Formula	System	Method	Remark	Result
single Si vacancy in the near-interface region of Al₂O₃ on (001)-oriented Si	4.6 Å into the Si from interface 1, the upper (001) face of Si against Al2O3, at a site bonded to 4 Si, Fermi level at the VBM of Si, against Si	HSE06 hybrid DFT	one site in one model; the defect moves or rebonds away from this site; a nearby site is lower; a lower state of another sort isn't counted; not checked against measurements	E^f (q = -2) 4.88 eV
adsorbed NH₂NH on Ru(101̄5) with preadsorbed NH at 8.9 per nm²	1.35 nm² cell	optB88-vdW//rev-vdW-DF2	the same calculation in rev-vdW-DF2 missed its lab check on clean surfaces	ΔE_form (ref. NH₃(g) and H₂(g)) 1.32 eV; adsorption energy difference from the bare surface (positive if weaker) 1.34 eV